Simulation summary

Q: What does r2SCAN with HSE06 band edges give for V$_{Se}$ in Ga$_{2}$GeSe in No. 122 (remark: further charges may be stable)?
A: The transition level above valence band (+2/0) is 0.41 eV, the transition level below conduction band (+2/0) is 0.79 eV, the transition level above valence band (0/-2) is 0.97 eV and the transition level below conduction band (0/-2) is 0.23 eV.

Task: estimate the PBE0 result for the (Hf$_{In}$ + C$_{O}$) complex in c-indium sesquioxide (remark: C_O–Hf_In(+7) may not be converged; C_O(+6) may not be converged).
Answer: binding energy (positive if they attract) (C_O(+6) + Hf_In(+1) → C_O–Hf_In(+7)) -2.38 eV

Task: estimate the r2SCAN with HSE06 band edges result for V$_{Lu}$ in BiLuO$_{3}$ in No. 62 (Δμ at the growth limit of lowest defect ΔH$_{f}$).
Answer: formation energy with Fermi level at valence band top (charge -3) 5.73 eV

Q: What does r2SCAN meta-GGA give for the (1 1 1) B20 chromium monosilicide surface (outermost layer Cr, subsurface 3 Si and, on the other side, outermost layer Si, subsurface 3 Cr)?
A: The mean surface energy is 2.09 J/m² and the mean tensile surface stress averaged over directions is 0.6 N/m.

Task: estimate the DD-RSH-CAM result for Co$_{Cu}$ in AlGaCu$_{2}$Te$_{4}$ in No. 82 (multiplicity 2, Wyckoff letter c, fractional position 0, 0.5, 0.25).
Answer: transition level above valence band (+1/0) 1.57 eV and transition level below conduction band (+1/0) 0.33 eV

Task: estimate the r2SCAN with HSE06 band edges result for Cl on S's site in HgBeS2 in I-42d (in the growth that favours it most) (remark: further charges may be stable).
Answer: formation energy with Fermi level in mid gap 0.43 eV

Q: What does r2SCAN+rVV10 give for ScSiTe3 in P-31m?
A: The layer ionisation energy is 5.66 eV, the layer electron affinity is 4.74 eV, the layer thickness between outermost nuclei is 3.72 Å, the layer strain when freed is 0.0 %, the layer spacing in the crystal is 7.16 Å and the shortest contact between layers is 4.09 Å.

Q: What does r2SCAN with HSE06 band edges give for H$_{i}$ in wurtzite-stannite copper zinc tin sulfide?
A: The transition level above valence band (+1/-1) is 0.99 eV and the transition level below conduction band (+1/-1) is 0.24 eV.